* pristine molybdenum (110) substrate, surface Mo atom (bonded to H and 10 Mo; level with the adsorbate-free surface's top heavy atom; one of 2 alike) beside the adsorbed product of the step NH3 → NH2* + H* (NH3 dissociates at a bond to H), adsorbed at an areal density of 0.89/nm²: r2SCAN+rVV10 (remark: the product may have lower forms) d_Mo-H 1.92 Å, d_min(Mo–Mo) 2.65 Å, longest Mo–Mo bond 3.15 Å